Calculated properties

crystal; symmetry; functional; result
Cs2KTl3Cl6; C2/m; r2SCAN+SOC; "spin splitting ΔE_VB 0.00 meV; spin-splitting parameter α of the valence band 0.00 eV Å; spin splitting Δ_CB 0.00 meV; linear spin-splitting coefficient of the conduction band 0.00 eV Å"
In3Ga5O12; Ia-3d; r2SCAN+SOC; "spin splitting ΔE_VB 0.00 meV; spin-splitting parameter α of the valence band 0.00 eV Å; spin splitting Δ_CB 0.00 meV; linear spin-splitting coefficient of the conduction band 0.00 eV Å"
Rb2Ba3Br8; C2/m; r2SCAN+SOC; "spin splitting ΔE_VB 0.00 meV; spin-splitting parameter α of the valence band 0.00 eV Å; spin splitting Δ_CB 0.00 meV; linear spin-splitting coefficient of the conduction band 0.00 eV Å"
Pb3Bi2Se2S4; R-3m; r2SCAN+SOC; "spin splitting ΔE_VB 0.00 meV; spin-splitting parameter α of the valence band 0.00 eV Å; spin splitting Δ_CB 0.00 meV; linear spin-splitting coefficient of the conduction band 0.00 eV Å"
C10H16O10Zn; P-1; r2SCAN+SOC; "spin splitting ΔE_VB 0.00 meV; spin-splitting parameter α of the valence band 0.00 eV Å; spin splitting Δ_CB 0.00 meV; linear spin-splitting coefficient of the conduction band 0.00 eV Å"
(C8H14N2)Cl2; P-1; r2SCAN+SOC; "spin splitting ΔE_VB 0.00 meV; spin-splitting parameter α of the valence band 0.00 eV Å; spin splitting Δ_CB 0.00 meV; linear spin-splitting coefficient of the conduction band 0.00 eV Å"
Cu2ZrSeS2; C2/m; r2SCAN+SOC; "spin splitting ΔE_VB 0.00 meV; spin-splitting parameter α of the valence band 0.00 eV Å; spin splitting Δ_CB 0.00 meV; linear spin-splitting coefficient of the conduction band 0.00 eV Å"
Tl2CaCdF6; P4/mmm; r2SCAN+SOC; "spin splitting ΔE_VB 0.00 meV; spin-splitting parameter α of the valence band 0.00 eV Å; spin splitting Δ_CB 0.00 meV; linear spin-splitting coefficient of the conduction band 0.00 eV Å"
ZnGeTeO6; P-31c; r2SCAN+SOC; "spin splitting ΔE_VB 0.00 meV; spin-splitting parameter α of the valence band 0.00 eV Å; spin splitting Δ_CB 0.00 meV; linear spin-splitting coefficient of the conduction band 0.00 eV Å"
TlBi(SO4)2; R-3; r2SCAN+SOC; "spin splitting ΔE_VB 0.00 meV; spin-splitting parameter α of the valence band 0.00 eV Å; spin splitting Δ_CB 0.00 meV; linear spin-splitting coefficient of the conduction band 0.00 eV Å"
C16H12Ag2N8; P-1; r2SCAN+SOC; "spin splitting ΔE_VB 0.00 meV; spin-splitting parameter α of the valence band 0.00 eV Å; spin splitting Δ_CB 0.00 meV; linear spin-splitting coefficient of the conduction band 0.00 eV Å"
KInSe; Cmcm; r2SCAN+SOC; "spin splitting ΔE_VB 0.00 meV; spin-splitting parameter α of the valence band 0.00 eV Å; spin splitting Δ_CB 0.00 meV; linear spin-splitting coefficient of the conduction band 0.00 eV Å"
C17H15BrN2O2; P-1; r2SCAN+SOC; "spin splitting ΔE_VB 0.00 meV; spin-splitting parameter α of the valence band 0.00 eV Å; spin splitting Δ_CB 0.00 meV; linear spin-splitting coefficient of the conduction band 0.00 eV Å"
beta-Al2TiO5; Cmcm; r2SCAN+SOC; "spin splitting ΔE_VB 0.00 meV; spin-splitting parameter α of the valence band 0.00 eV Å; spin splitting Δ_CB 0.00 meV; linear spin-splitting coefficient of the conduction band 0.00 eV Å"
RbLuBeSe3; Cmcm; r2SCAN+SOC; "spin splitting ΔE_VB 0.00 meV; spin-splitting parameter α of the valence band 0.00 eV Å; spin splitting Δ_CB 0.00 meV; linear spin-splitting coefficient of the conduction band 0.00 eV Å"
K4Na3AgCl8; R-3m; r2SCAN+SOC; "spin splitting ΔE_VB 0.00 meV; spin-splitting parameter α of the valence band 0.00 eV Å; spin splitting Δ_CB 0.00 meV; linear spin-splitting coefficient of the conduction band 0.00 eV Å"
Ba3GeSe5; Pnma; r2SCAN+SOC; "spin splitting ΔE_VB 0.00 meV; spin-splitting parameter α of the valence band 0.00 eV Å; spin splitting Δ_CB 0.00 meV; linear spin-splitting coefficient of the conduction band 0.00 eV Å"
YAlS3; R-3; r2SCAN+SOC; "spin splitting ΔE_VB 0.00 meV; spin-splitting parameter α of the valence band 0.00 eV Å; spin splitting Δ_CB 0.00 meV; linear spin-splitting coefficient of the conduction band 0.00 eV Å"
γ-NaAlO2; -; r2SCAN+SOC; "spin splitting ΔE_VB 0.00 meV; spin splitting Δ_CB 0.00 meV"
BaLaON; Pmc2_1; r2SCAN+SOC; "spin splitting ΔE_VB 18 meV; spin-splitting parameter α of the valence band 0.07 eV Å; spin splitting Δ_CB 0.00 meV"
LiTlZnF4; P2_1/m; r2SCAN+SOC; "spin splitting ΔE_VB 0.00 meV; spin-splitting parameter α of the valence band 0.00 eV Å; spin splitting Δ_CB 0.00 meV; linear spin-splitting coefficient of the conduction band 0.00 eV Å"
C10H14Br2ClN; P-1; r2SCAN+SOC; "spin splitting ΔE_VB 0.00 meV; spin-splitting parameter α of the valence band 0.00 eV Å; spin splitting Δ_CB 0.00 meV; linear spin-splitting coefficient of the conduction band 0.00 eV Å"
C10H13NOS; P-1; r2SCAN+SOC; "spin splitting ΔE_VB 0.00 meV; spin-splitting parameter α of the valence band 0.00 eV Å; spin splitting Δ_CB 0.00 meV; linear spin-splitting coefficient of the conduction band 0.00 eV Å"
Ac2SiI2; R-3m; r2SCAN+SOC; "spin splitting ΔE_VB 0.00 meV; spin-splitting parameter α of the valence band 0.00 eV Å; spin splitting Δ_CB 0.00 meV; linear spin-splitting coefficient of the conduction band 0.00 eV Å"